Calculated properties

With r²SCAN, we obtain for GaLaO₃ (Pm3̄m) a ΔHf of -2.97 eV atom⁻¹.